Calculated properties

DFT-r2SCAN run on tetragonal TiTa2Rh9 in P4/mmm, #123 finished: calculated SOC-corrected band gap = 0.00 eV